DFT results

According to HSE06, the point defect Sr_Zr in Ruddlesden-Popper Ba2ZrO4 in I4/mmm (1-in-5 replacement) (remark: doubtful: it includes the strain energy of another functional's geometry) has a substitution energy of 9.5 eV.
According to WC, the point defect K_La (15-fold site) in La3Cu in Pnma (1-in-24 replacement) (remark: doubtful: it includes the strain energy of another functional's geometry) has a substitution energy of 1.4 eV.
According to SG4, the point defect Bi_Sn (site 3 of 3) in Ni5Sn7 in I4mm (1-in-21 replacement) (remark: doubtful: it includes the strain energy of another functional's geometry) has a substitution energy of 0.9 eV.
At the HSE06 level, the point defect P_N (site 4 of 5) in Sc3GaAlN5 in R3m (1-in-20 replacement) (remark: doubtful: it includes the strain energy of another functional's geometry) shows a substitution energy of 3.7 eV.